First-principles data

Formula, Space group, Case, Theory, Remark, Result
[Ba(HO₂)(H₂O)₈]⁺(aq), -, "capped square antiprismatic, singlet, ligand bound by 1 O, protonated at O; ligand, in any protonation state: peroxide", B3LYP-D4/C-PCM with no outer waters, -, bond length from Ba to the ligand's O 2.819 Å; shortest bond length from Ba to water 2.824 Å; longest bond length from Ba to water 2.990 Å
short-circuited W(110)/wurtzite AlN(0001)/W(110) capacitor, -, "sharp-interface monodomain model, 10 cation planes, W (bcc, Im-3m) strained to the film's in-plane cell", HSE06 band edges on the r²SCAN+rVV10 line-up, this method missed its lab check, electron barrier (interface that the polarization points away from) 2.19 eV; electron barrier (interface that the polarization points toward) 3.07 eV; hole barrier (interface that the polarization points away from) 3.50 eV; hole barrier (interface that the polarization points toward) 2.62 eV
a-InGaZnO (In:Ga:Zn = 1:1:4), -, "Zn atom (bonded to 4 O; 3.90 Å from the defect) at an O vacancy holding two H (charge 0; as two H on metals; the missing O was bonded to 2 Ga and 1 Zn; nearest metals Zn at 1.9 Å, Ga at 1.9 Å, Ga at 2.1 Å, Ga at 3.0 Å and Ga at 3.1 Å)", LAK on r²SCAN geometries, "such values missed their lab check; a learned potential made the glass; includes a lasting rearrangement of the glass; the sign means little, as η is near 1", quadrupole coupling C_Q of ⁶⁷Zn -10.0 MHz
isolated neutral Ar–Cd diatomic system, -, "lowest state found, referenced to the free atoms", scalar-relativistic CCSD(T), not checked against measurements, interaction energy (0.8 Å apart) 326.8 eV; interaction energy (0.9 Å apart) 203.7 eV; interaction energy (1 Å apart) 132.7 eV; interaction energy (1.1 Å apart) 89.38 eV; interaction energy (1.2 Å apart) 61.36 eV; interaction energy (1.3 Å apart) 42.52 eV
the reaction SiCl2* → SiCl* + Cl* on Ru/Si-terminated CsCl-type RuSi(110), -, -, RPBE//rev-vdW-DF2, not checked against measurements, reaction energy (each species adsorbed separately) 0.52 eV
cyclo[CH₂CH₂CH₂CH₂CH₂CH]* on Rh(211), -, -, RPBE//rev-vdW-DF2, the same calculation in rev-vdW-DF2 missed its lab check, formation energy (against CH4(g) and H2(g)) 5.45 eV
clean (100) surface of TiN, -, "reaction Mo(PhEt)2 → Mo(PhEt)* + PhEt* (Mo(PhEt)2 = bis(ethylbenzene)molybdenum) at a full inhibitor layer of ethanol (bound by EtOH → C2H5O* + ½ H2; 6.7 per nm²), less one molecule per cell,, in-plane cell area 1.78 nm²", r²SCAN+rVV10, not checked against measurements, reaction energy (from the separated reactants to the adsorbed products) -0.60 eV
single Co adatom on a pseudomorphic Cu monolayer on Co(0001), -, -, transition-state theory on RPBE, "not checked against measurements; the added element's arrangement is assumed; only a scale, as the barrier is under 3 kT", rate per path of hopping in the easiest direction (25 °C) 5.7e+11 s⁻¹; rate per path of hopping in the easiest direction (100 °C) 7.2e+11 s⁻¹; rate per path of hopping in the easiest direction (250 °C) 9.4e+11 s⁻¹; rate per path of hopping in the easiest direction (400 °C) 1.1e+12 s⁻¹
the reaction MoO2Cl2* + Al* → MoO2Cl* + AlCl* on Mo(321), -, -, RPBE//rev-vdW-DF2, "the barrier may be too low, as DFT didn't follow the whole path", activation barrier from the separately adsorbed reactants 0.43 eV
cubic O₃Y₂, -, Si interstitial defect (Siᵢ), DD-RSH-CAM, a lower state may be missing; a charge may not be stable; this method missed its lab check on levels, emission width at 300 K (hole capture at charge +3) 0.65 eV
GaI₂⁺ + I + 2e⁻ channel in electron ionization of gaseous GaI₃, -, -, PBE0-D3(BJ)//ωB97X-D3(BJ), not checked against measurements, thermochemical threshold energy at 0 K 10.20 eV
polar orthorhombic (Pca21) ZrO2 with Y on 12.5% of the cation sites and Nb on 12.5% of the cation sites, -, "stress-free, one quasi-random Zr24Y4Nb4O64 cell", PBEsol, not checked against measurements, mean optical permittivity 5.59
N_O in low-density a-InGaZnO₄ (4.75 g/cm³), -, "oxygen site, original nearest neighbors: Ga 1.81 Å, In 2.05 Å, In 2.21 Å", HSE06 (relaxed in HSE06), "a learned potential made the glass; not checked against measurements, and a related check on crystals missed; one site in one model; may include the glass's own relaxation", effective correlation energy U 0.70 eV
gas-phase reaction NbF2 → NbF + F, -, -, ωB97M(2)//PBE0-D3(BJ), not checked against measurements, bond dissociation enthalpy at 298 K 652.5 kJ/mol
isolated neutral Mo–In diatomic system, -, lowest unrestricted SCF solution located, scalar-relativistic r²SCAN, -, expectation value of S² (0.35 Å apart) 3.77; expectation value of S² (0.4 Å apart) 3.77; expectation value of S² (0.45 Å apart) 3.80; expectation value of S² (0.5 Å apart) 8.92; expectation value of S² (0.6 Å apart) 0.78; expectation value of S² (0.7 Å apart) 0.77
interstitial H near the interface of nitrided SiO2 on 4H-SiC(11-20), -, "3.8 Å into the amorphous SiO2 from interface 2, bonded to 1 N at charge +1, bonded to 1 Si at charge -1, Fermi level at the VBM of 4H-SiC, against H2 molecules", HSE06, one site in one model; not checked against measurements, formation energy (charge 0) 2.39 eV; formation energy (charge -1) 3.57 eV
gas-phase reaction Se(OMe)2 + H2O → Se(OH)(OMe) + MeOH, -, -, CCSD(T)//PBE0-D3(BJ), not checked against measurements; the barrier from the reactants' complex may be much higher, "activation enthalpy at 298 K (one step, from separated reactants) 121.3 kJ/mol"
orthorhombic AgCa, Cmcm, -, PBEsol, not checked against measurements, Fermi surface area summed over both spins 22.6 Å⁻²; mean Fermi velocity 6.73 ×10⁵ m/s; density of states at the Fermi level 0.668 states/(eV atom)
triclinic ordered Hf₀.₅Zr₀.₅O₂, P1̄, "N interstitial defect (Nᵢ), alloy with an ordered atomic arrangement", r2SCAN, -, "distance from the N atom to its nearest neighbour, O (charge +3) 1.27 Å"
a-InGaZnO (In:Ga:Zn = 5:1:6), -, "Ga atom (neighbours O at 1.78, 1.84, 1.84 and 1.90 Å; nearest metal Zn at 2.82 Å; 3.33 Å from the defect) at interstitial H (charge 0; as H on metal; nearest metals Zn at 1.7 Å, Zn at 1.7 Å, In at 3.0 Å, Ga at 3.3 Å and Zn at 3.7 Å)", HSE06 on r²SCAN geometries, a learned potential made the glass; the structure isn't a minimum in HSE06; this form is never the stable one in HSE06, net s spin on the atom (in its PAW sphere) -0.001 electrons; net p spin on the atom (in its PAW sphere) -0.002 electrons; net d spin on the atom (in its PAW sphere) 0.002 electrons
reaction Ir(C2H4)2(Cp)* → Ir(C2H4)2* + (Cp)* on Ir(211), -, -, rev-vdW-DF2, this method puts whole depositions too far uphill, reaction energy (each species adsorbed separately) -2.06 eV
planar-constrained hexagonal h-GaN with 25% of the cations replaced by Ca and 25% by Hf, -, "0 GPa, Ga₂₄Ca₁₂Hf₁₂N₄₈ quasirandom supercell, single configuration", r²SCAN+rVV10, -, volume per cation site 26.21 Å³; c/a ratio 1.297
a-GaZnO (Ga:Zn = 1:5), -, "O atom (bonded to 3 Zn at 1.90 to 1.94 Å) (the lower in coupling of 2 such), non-defective cell, melt-quench realization 1", HSE06 on r²SCAN geometries, "such values missed their lab check; a learned potential made the glass; the sign means little, as η is near 1", quadrupole coupling C_Q of ¹⁷O 2.50 MHz
NbRh3, Pm-3m, -, RPBE, not checked against measurements, ballistic conductance per area (across the (001) plane) 0.810 ×10¹⁵ S/m²; ballistic conductance per area (across the (110) plane) 0.781 ×10¹⁵ S/m²; ballistic conductance per area (across the (111) plane) 0.789 ×10¹⁵ S/m²; ballistic conductance per area (mean over all planes) 0.795 ×10¹⁵ S/m²